DFT results

crystal & symmetry & system & functional & quadrupole coupling eQVzz/h of ⁶⁹Ga [MHz] & net spin on the atom (in its Voronoi cell) [electrons] \\
\hline
wurtzite gallium(III) nitride & #186 & V$_{Ga}$-V$_{N}$ pair, charge -1, spin 1/2, about C1 symmetry, nucleus: Ga with 4 N at 1.93 to 1.95 Å, 1.93 Å from the atom with the most spin & r2SCAN on HSE06 geometries & -9.48 & -0.004 \\